{"formula": "amorphous InGaZnO4", "case": "In atom (bonded to 5 O; 3.83 Å from the defect) at interstitial H (charge +1; as a hydroxyl; nearest metals Ga at 2.5 Å, Ga at 2.6 Å, In at 2.6 Å, Ga at 2.9 Å and Zn at 3.1 Å)", "xc": "DFT (r2SCAN)", "remark": "not checked against measurements; a learned potential made the glass; without the cell's charged background, about 0.2 eV higher per unit of positive charge; with the core hole its sign may differ", "initial-state In 1s core-level shift (CLS) from the mean In binding energy in the defect-free film [eV]": -0.02, "initial-state contribution to the In 1s binding energy shift, referenced to the same atom with no defect present [eV]": 0.05}